Calculated properties

compound	space group	case	method	remark	result	measured
Zr3C	P6_322	-	SevenNet-0 (machine-learned potential)	-	GH 36.38 GPa; Young's modulus (Voigt–Reuss–Hill average) 98.18 GPa; second-order elastic constant C11 147.2 GPa; second-order elastic constant C12 79.16 GPa; second-order elastic constant C13 92.47 GPa; second-order elastic constant C33 157.4 GPa	-
Li2BeSiTe4	P1	(001) biaxial strain, ε = +1.5%	sX-LDA	-	theoretical Eg^dir 0.966 eV	-
ZrPt5Co2	I4/mmm	-	r2SCAN	-	second-order elastic constant C13 179.6 GPa; second-order elastic constant C33 295.9 GPa; second-order elastic constant C44 95.35 GPa; largest local spin magnetic moment μ_spin 2.219 μ_B; ν (Hill average) 0.327; longitudinal wave velocity of the polycrystalline aggregate 4.569 km/s	-
Ni2AgIr4	Imm2	-	PET-OMat-S (machine-learned potential)	-	lowest ω_opt(Γ) (< 0 if imaginary) 59.03 cm⁻¹	-
Ga3AlN2As2	Pm	under biaxial strain of +2% in the (001) plane, other dimensions fixed	r2SCAN	-	density of states N(E) averaged over approximately EF ± 0.2 eV 0.020 states/eV per atom; E_strain 9.431 meV per atom; average of the two in-plane principal stresses (tension taken as positive) 4.488 GPa	-
Na4Al4As3P	P1	-	PBEsol	-	volume 22.7 A^3/atom	-
CaGe4O9	C2	(010) biaxial strain, ε = +0.5%	r2SCAN	-	electron band mass 0.36 m0	-
Mg2HgO3	P2/m	-	r2SCAN-L	-	volume 11.4 A^3/atom	-
beta-PbO	Pbcm	+1.2% biaxial strain in the (100) plane	rev-vdW-DF2	-	theoretical band gap Eg 2.00 eV	unstrained PbO (β-PbO massicot, orthorhombic, Pbcm): band gap 2.7 eV
Zr3Co3Zn2Hg	Amm2	-3% biaxial strain in the (001) plane	PBEsol	-	density of states N(E) averaged over approximately EF ± 0.4 eV 0.827 states/eV per atom; degree of spin polarisation around EF -2.49 %; largest local spin magnetic moment μ_spin 0.341 μ_B; E_strain 14.98 meV per atom; average of the two in-plane principal stresses (tension taken as positive) -5.192 GPa	-
Hf3FeIr2	P4/mmm	(001) biaxial strain, ε = -1.2%	PBEsol	doubtful	density of states N(E) averaged over approximately EF ± 0.2 eV 0.743 states/eV per atom	-
TiFe2Al	P4/mmm	(100) biaxial strain, ε = -0.75%	r2SCAN	-	volume 12.1 A^3/atom	-
CeIr3B	Pm-3m	-	PBEsol	-	net spin moment 0.03 μB per atom	-
BaRuGa6	P4/mmm	-	SevenNet-0 (machine-learned potential)	-	second-order elastic constant C44 12.45 GPa; ν (Hill average) 0.402; longitudinal wave velocity of the polycrystalline aggregate 3.475 km/s; shear sound speed (polycrystalline) 1.407 km/s; Debye temperature (elastic) 172.8 K	-
BaCdO2	P4/nmm	in the BaZnO2 lattice	PBEsol	-	photon energy at which the absorption coefficient reaches 10 μm⁻¹ 3.362 eV; reflectance R at λ = 589 nm 16.76 %; n at 589 nm 2.386; optical extinction coefficient at a wavelength of 589 nm 0.000; n at 193 nm 2.636; optical extinction coefficient at a wavelength of 193 nm 1.109	-
MnFe2MgN	P4/mmm	+2% biaxial strain in the (001) plane, other dimensions held	PBEsol	-	E_strain 11.47 meV per atom; average of the two in-plane principal stresses (tension taken as positive) 7.959 GPa	-
Pb3Be2S5	C2/m	-	r2SCAN	doubtful	reciprocal of the direction-averaged inverse hole effective mass 2.824 m0	-
CaCrO2	P4/mmm	-	RPA@r2SCAN	not the ground state	formation energy from the elements -2.40 eV/atom	-
Ga7AlS8	P3m1	-	HSE06+D3(BJ)	-	electron band mass 0.65 m0	-
GeSi2	P6222	-	LDA	-	density of states N(E) averaged over approximately EF ± 0.2 eV 0.370 states/eV per atom	-
Cs2Ba2PAs	P4mm	-	PBEsol	-	formation energy from the elements -0.71 eV/atom	-
TiWRu3Co3	P-4m2	+2% biaxial strain in the (100) plane, other dimensions held	r2SCAN	-	density of states N(E) averaged over approximately EF ± 0.2 eV 1.090 states/eV per atom; E_strain 17.70 meV per atom; average of the two in-plane principal stresses (tension taken as positive) 10.94 GPa	-
YZnSbO	P4/nmm	-	r2SCAN	-	formation energy from the elements -1.89 eV/atom	-
Mg2VTaN4	P2/m	-	PBEsol	-	net spin moment 0.00 μB per atom	-